First-principles data

[r2SCAN+rVV10] Al2GeS (I-42d), (211)-oriented surface: surface energy per unit area = 0.96 J/m2
[the RPA on the spins' coupling (on r2SCAN+U's orbitals)] CsFeO2 (Ima2): RPA energy gain of ferromagnetic over antiparallel alignment = -345 meV per magnetic atom